According to HSE06 + spin-orbit coupling, hole carriers in dibismuth tricarbonate [I2_13, No. 199] has a thermoelectric power at 300 K and a carrier density of 1e+18 cm⁻³ of 587 uV/K, a thermoelectric power at 300 K and a carrier density of 1e+19 cm⁻³ of 391 uV/K, a thermoelectric power at 300 K and a carrier density of 1e+20 cm⁻³ of 211 uV/K and a thermoelectric power at 300 K and a carrier density of 1e+21 cm⁻³ of 92 uV/K.
At the r2SCAN + spin-orbit coupling level, holes in SnI2 [C2/m] shows a thermoelectric power at 300 K and a carrier density of 1e+18 cm⁻³ of 510 uV/K, a thermoelectric power at 300 K and a carrier density of 1e+19 cm⁻³ of 316 uV/K, a thermoelectric power at 300 K and a carrier density of 1e+20 cm⁻³ of 149 uV/K and a thermoelectric power at 300 K and a carrier density of 1e+21 cm⁻³ of 53 uV/K.
According to HSE06 + spin-orbit coupling, hole carriers in GaScBa2O5 [Imma, No. 74] has a thermoelectric power at 300 K and a carrier density of 1e+18 cm⁻³ of 627 uV/K, a thermoelectric power at 300 K and a carrier density of 1e+19 cm⁻³ of 429 uV/K, a thermoelectric power at 300 K and a carrier density of 1e+20 cm⁻³ of 239 uV/K and a thermoelectric power at 300 K and a carrier density of 1e+21 cm⁻³ of 85 uV/K.
At the r2SCAN + spin-orbit coupling level, electrons in Rb3PdF5 [P4/mbm] (remark: The electrons are so heavy that they may hop rather than move in bands, which the calculation assumes) shows a thermoelectric power at 300 K and a carrier density of 1e+18 cm⁻³ of -798 uV/K, a thermoelectric power at 300 K and a carrier density of 1e+19 cm⁻³ of -600 uV/K, a thermoelectric power at 300 K and a carrier density of 1e+20 cm⁻³ of -401 uV/K and a thermoelectric power at 300 K and a carrier density of 1e+21 cm⁻³ of -196 uV/K.
At the r2SCAN + spin-orbit coupling level, hole carriers in Cu2SmLiP2 [P-3m1, No. 164] (remark: The undoped crystal's own electrons and holes change the coefficient by 10 μV/K or more up to 10²¹ per cm³ at 300 K, up to 10²¹ at 600 K and up to 10²¹ at 900 K, and the second set's often at heavier doping and lower temperature too. Those values, of which some even have their sign reversed, hang on the overlap, and on giving electrons and holes the same relaxation time. r2SCAN can close a real gap. In the DFT code and without spin-orbit coupling, HSE06 gives these bands no gap) shows a thermoelectric power at 300 K and a carrier density of 1e+18 cm⁻³ of -4 uV/K, a thermoelectric power at 300 K and a carrier density of 1e+19 cm⁻³ of -4 uV/K, a thermoelectric power at 300 K and a carrier density of 1e+20 cm⁻³ of -3 uV/K and a thermoelectric power at 300 K and a carrier density of 1e+21 cm⁻³ of 12 uV/K.
At the r2SCAN + spin-orbit coupling level, hole carriers in Ag2La2O2SeS [P4mm, No. 99] shows a thermoelectric power at 300 K and a carrier density of 1e+18 cm⁻³ of 480 uV/K, a thermoelectric power at 300 K and a carrier density of 1e+19 cm⁻³ of 289 uV/K, a thermoelectric power at 300 K and a carrier density of 1e+20 cm⁻³ of 142 uV/K and a thermoelectric power at 300 K and a carrier density of 1e+21 cm⁻³ of 50 uV/K.
At the r2SCAN + spin-orbit coupling level, electrons in ZnAl2Se4 [Fd-3m] shows a thermoelectric power at 300 K and a carrier density of 1e+18 cm⁻³ of -443 uV/K, a thermoelectric power at 300 K and a carrier density of 1e+19 cm⁻³ of -261 uV/K, a thermoelectric power at 300 K and a carrier density of 1e+20 cm⁻³ of -118 uV/K and a thermoelectric power at 300 K and a carrier density of 1e+21 cm⁻³ of -30 uV/K.
At the HSE06 + spin-orbit coupling level, holes in Sb2Se3 [R-3c] shows a thermoelectric power at 300 K and a carrier density of 1e+18 cm⁻³ of 332 uV/K, a thermoelectric power at 300 K and a carrier density of 1e+19 cm⁻³ of 155 uV/K and a thermoelectric power at 300 K and a carrier density of 1e+20 cm⁻³ of 40 uV/K.
According to r2SCAN + spin-orbit coupling, hole carriers in Sr3SbN [P6_3/mmc, No. 194] has a thermoelectric power at 300 K and a carrier density of 1e+18 cm⁻³ of 339 uV/K, a thermoelectric power at 300 K and a carrier density of 1e+19 cm⁻³ of 160 uV/K, a thermoelectric power at 300 K and a carrier density of 1e+20 cm⁻³ of 55 uV/K and a thermoelectric power at 300 K and a carrier density of 1e+21 cm⁻³ of 33 uV/K.
At the HSE06 + spin-orbit coupling level, mobile electrons in Ge2Sb2S5 [P-3m1, No. 164] shows a thermoelectric power at 300 K and a carrier density of 1e+18 cm⁻³ of -24 uV/K, a thermoelectric power at 300 K and a carrier density of 1e+19 cm⁻³ of -87 uV/K, a thermoelectric power at 300 K and a carrier density of 1e+20 cm⁻³ of -154 uV/K and a thermoelectric power at 300 K and a carrier density of 1e+21 cm⁻³ of -34 uV/K.
At the HSE06 + spin-orbit coupling level, mobile electrons in potassium calcium trifluoride [Pnma, No. 62] shows a thermoelectric power at 300 K and a carrier density of 1e+18 cm⁻³ of -418 uV/K, a thermoelectric power at 300 K and a carrier density of 1e+19 cm⁻³ of -226 uV/K and a thermoelectric power at 300 K and a carrier density of 1e+20 cm⁻³ of -75 uV/K.
At the r2SCAN + spin-orbit coupling level, holes in Cs2S [Pnma] shows a thermoelectric power at 300 K and a carrier density of 1e+18 cm⁻³ of 666 uV/K, a thermoelectric power at 300 K and a carrier density of 1e+19 cm⁻³ of 468 uV/K, a thermoelectric power at 300 K and a carrier density of 1e+20 cm⁻³ of 277 uV/K and a thermoelectric power at 300 K and a carrier density of 1e+21 cm⁻³ of 117 uV/K.
According to HSE06 + spin-orbit coupling, hole carriers in ZrLi2TeO6 [R3, No. 146] has a thermoelectric power at 300 K and a carrier density of 1e+18 cm⁻³ of 774 uV/K, a thermoelectric power at 300 K and a carrier density of 1e+19 cm⁻³ of 575 uV/K, a thermoelectric power at 300 K and a carrier density of 1e+20 cm⁻³ of 377 uV/K and a thermoelectric power at 300 K and a carrier density of 1e+21 cm⁻³ of 183 uV/K.
According to HSE06 + spin-orbit coupling, mobile electrons in calcium closo-dodecaborate [C2/c, No. 15] has a thermoelectric power at 300 K and a carrier density of 1e+18 cm⁻³ of -435 uV/K, a thermoelectric power at 300 K and a carrier density of 1e+19 cm⁻³ of -242 uV/K, a thermoelectric power at 300 K and a carrier density of 1e+20 cm⁻³ of -85 uV/K and a thermoelectric power at 300 K and a carrier density of 1e+21 cm⁻³ of -18 uV/K.
At the HSE06 + spin-orbit coupling level, hole carriers in NbCu3O4 [I-42m, No. 121] shows a thermoelectric power at 300 K and a carrier density of 1e+18 cm⁻³ of 747 uV/K, a thermoelectric power at 300 K and a carrier density of 1e+19 cm⁻³ of 549 uV/K, a thermoelectric power at 300 K and a carrier density of 1e+20 cm⁻³ of 352 uV/K and a thermoelectric power at 300 K and a carrier density of 1e+21 cm⁻³ of 163 uV/K.
At the HSE06 + spin-orbit coupling level, mobile electrons in Be2MgSe3 [Cc, No. 9] shows a thermoelectric power at 300 K and a carrier density of 1e+18 cm⁻³ of -371 uV/K, a thermoelectric power at 300 K and a carrier density of 1e+19 cm⁻³ of -184 uV/K and a thermoelectric power at 300 K and a carrier density of 1e+20 cm⁻³ of -68 uV/K.
At the r2SCAN + spin-orbit coupling level, mobile electrons in monoclinic Cu2SiS3 [Cc, No. 9] shows a thermoelectric power at 300 K and a carrier density of 1e+18 cm⁻³ of -352 uV/K, a thermoelectric power at 300 K and a carrier density of 1e+19 cm⁻³ of -178 uV/K, a thermoelectric power at 300 K and a carrier density of 1e+20 cm⁻³ of -113 uV/K and a thermoelectric power at 300 K and a carrier density of 1e+21 cm⁻³ of -73 uV/K.
According to HSE06 + spin-orbit coupling, mobile electrons in SnPdSe3 [C2/m, No. 12] has a thermoelectric power at 300 K and a carrier density of 1e+18 cm⁻³ of -435 uV/K, a thermoelectric power at 300 K and a carrier density of 1e+19 cm⁻³ of -243 uV/K, a thermoelectric power at 300 K and a carrier density of 1e+20 cm⁻³ of -88 uV/K and a thermoelectric power at 300 K and a carrier density of 1e+21 cm⁻³ of -38 uV/K.
At the HSE06 + spin-orbit coupling level, mobile electrons in Sb3SeS3 [P-1, No. 2] shows a thermoelectric power at 300 K and a carrier density of 1e+18 cm⁻³ of -1 uV/K, a thermoelectric power at 300 K and a carrier density of 1e+19 cm⁻³ of -1 uV/K, a thermoelectric power at 300 K and a carrier density of 1e+20 cm⁻³ of -1 uV/K and a thermoelectric power at 300 K and a carrier density of 1e+21 cm⁻³ of 0 uV/K.
According to r2SCAN + spin-orbit coupling, electrons in MgZn3Te4 [I-42m] has a thermoelectric power at 300 K and a carrier density of 1e+18 cm⁻³ of -248 uV/K, a thermoelectric power at 300 K and a carrier density of 1e+19 cm⁻³ of -93 uV/K and a thermoelectric power at 300 K and a carrier density of 1e+20 cm⁻³ of -57 uV/K.
According to r2SCAN + spin-orbit coupling, mobile electrons in Ga2Mg2SrN4 [Cm, No. 8] has a thermoelectric power at 300 K and a carrier density of 1e+18 cm⁻³ of -303 uV/K, a thermoelectric power at 300 K and a carrier density of 1e+19 cm⁻³ of -128 uV/K and a thermoelectric power at 300 K and a carrier density of 1e+20 cm⁻³ of -34 uV/K.
According to r2SCAN + spin-orbit coupling, holes in BaSeO4 [Pnma] (remark: The holes are so heavy that they may hop rather than move in bands, which the calculation assumes) has a thermoelectric power at 300 K and a carrier density of 1e+18 cm⁻³ of 736 uV/K, a thermoelectric power at 300 K and a carrier density of 1e+19 cm⁻³ of 538 uV/K, a thermoelectric power at 300 K and a carrier density of 1e+20 cm⁻³ of 341 uV/K and a thermoelectric power at 300 K and a carrier density of 1e+21 cm⁻³ of 158 uV/K.
According to HSE06 + spin-orbit coupling, mobile electrons in Bi4Au3La3 [I-43d, No. 220] has a thermoelectric power at 300 K and a carrier density of 1e+18 cm⁻³ of -469 uV/K, a thermoelectric power at 300 K and a carrier density of 1e+19 cm⁻³ of -276 uV/K, a thermoelectric power at 300 K and a carrier density of 1e+20 cm⁻³ of -116 uV/K and a thermoelectric power at 300 K and a carrier density of 1e+21 cm⁻³ of -40 uV/K.
At the HSE06 + spin-orbit coupling level, mobile electrons in CdK4Br6 [R-3c, No. 167] shows a thermoelectric power at 300 K and a carrier density of 1e+18 cm⁻³ of -382 uV/K, a thermoelectric power at 300 K and a carrier density of 1e+19 cm⁻³ of -194 uV/K and a thermoelectric power at 300 K and a carrier density of 1e+20 cm⁻³ of -59 uV/K.
According to r2SCAN + spin-orbit coupling, mobile electrons in IrSbAs [P2_1/c, No. 14] (remark: The undoped crystal's own electrons and holes change the coefficient by 10 μV/K or more up to 10¹⁹ per cm³ at 900 K, and the second set's often at heavier doping and lower temperature too. Those values hang on the gap, and on giving electrons and holes the same relaxation time. r2SCAN usually makes a gap too narrow. HSE06 gives these bands a gap of 1.22 eV) has a thermoelectric power at 300 K and a carrier density of 1e+18 cm⁻³ of -429 uV/K, a thermoelectric power at 300 K and a carrier density of 1e+19 cm⁻³ of -250 uV/K, a thermoelectric power at 300 K and a carrier density of 1e+20 cm⁻³ of -161 uV/K and a thermoelectric power at 300 K and a carrier density of 1e+21 cm⁻³ of -103 uV/K.
According to r2SCAN + spin-orbit coupling, holes in Nb12WO33 [C2] (remark: The holes are so heavy that they may hop rather than move in bands, which the calculation assumes) has a thermoelectric power at 300 K and a carrier density of 1e+18 cm⁻³ of 691 uV/K, a thermoelectric power at 300 K and a carrier density of 1e+19 cm⁻³ of 492 uV/K, a thermoelectric power at 300 K and a carrier density of 1e+20 cm⁻³ of 295 uV/K and a thermoelectric power at 300 K and a carrier density of 1e+21 cm⁻³ of 108 uV/K.
At the r2SCAN + spin-orbit coupling level, mobile electrons in Ti3PdSr4O12 [P-1, No. 2] (remark: The undoped crystal's own electrons and holes change the coefficient by 10 μV/K or more up to 10¹⁸ per cm³ at 900 K, and the second set's often at heavier doping and lower temperature too. Those values hang on the gap, and on giving electrons and holes the same relaxation time. r2SCAN usually makes a gap too narrow. HSE06 gives these bands a gap of 2.25 eV) shows a thermoelectric power at 300 K and a carrier density of 1e+18 cm⁻³ of -474 uV/K, a thermoelectric power at 300 K and a carrier density of 1e+19 cm⁻³ of -276 uV/K, a thermoelectric power at 300 K and a carrier density of 1e+20 cm⁻³ of -88 uV/K and a thermoelectric power at 300 K and a carrier density of 1e+21 cm⁻³ of -38 uV/K.
According to HSE06 + spin-orbit coupling, mobile electrons in ordered Mg0.4Zn0.6Se0.2S0.8 [I-4m2, No. 119] has a thermoelectric power at 300 K and a carrier density of 1e+18 cm⁻³ of -299 uV/K, a thermoelectric power at 300 K and a carrier density of 1e+19 cm⁻³ of -125 uV/K and a thermoelectric power at 300 K and a carrier density of 1e+20 cm⁻³ of -33 uV/K.
According to HSE06 + spin-orbit coupling, mobile electrons in indium metaphosphate [Cc, No. 9] has a thermoelectric power at 300 K and a carrier density of 1e+18 cm⁻³ of -424 uV/K, a thermoelectric power at 300 K and a carrier density of 1e+19 cm⁻³ of -232 uV/K and a thermoelectric power at 300 K and a carrier density of 1e+20 cm⁻³ of -79 uV/K.
According to r2SCAN + spin-orbit coupling, hole carriers in Hg3Te2Br2 [I2_13, No. 199] has a thermoelectric power at 300 K and a carrier density of 1e+18 cm⁻³ of 724 uV/K, a thermoelectric power at 300 K and a carrier density of 1e+19 cm⁻³ of 526 uV/K, a thermoelectric power at 300 K and a carrier density of 1e+20 cm⁻³ of 329 uV/K and a thermoelectric power at 300 K and a carrier density of 1e+21 cm⁻³ of 142 uV/K.
According to r2SCAN + spin-orbit coupling, hole carriers in Hg4Ni [Im-3m, No. 229] (remark: The undoped crystal's own electrons and holes change the coefficient by 10 μV/K or more up to 10²¹ per cm³ at 300 K, up to 10²¹ at 600 K and up to 10²¹ at 900 K, and the second set's often at heavier doping and lower temperature too. Those values hang on the overlap, and on giving electrons and holes the same relaxation time) has a thermoelectric power at 300 K and a carrier density of 1e+18 cm⁻³ of 2 uV/K, a thermoelectric power at 300 K and a carrier density of 1e+19 cm⁻³ of 2 uV/K, a thermoelectric power at 300 K and a carrier density of 1e+20 cm⁻³ of 2 uV/K and a thermoelectric power at 300 K and a carrier density of 1e+21 cm⁻³ of 0 uV/K.
According to r2SCAN + spin-orbit coupling, hole carriers in ordered CaSe0.5S0.5 [P4/nmm, No. 129] has a thermoelectric power at 300 K and a carrier density of 1e+18 cm⁻³ of 461 uV/K, a thermoelectric power at 300 K and a carrier density of 1e+19 cm⁻³ of 271 uV/K, a thermoelectric power at 300 K and a carrier density of 1e+20 cm⁻³ of 123 uV/K and a thermoelectric power at 300 K and a carrier density of 1e+21 cm⁻³ of 32 uV/K.